Simulation summary

DFT (r2SCAN) predicts that tetragonal In2S3 (indium sulfide) (I4_1md) has a powder d of 3.64 pm/V, a largest d with pump and harmonic polarised alike of 8.69 pm/V and a Miller ratio of 0.089 pm/V.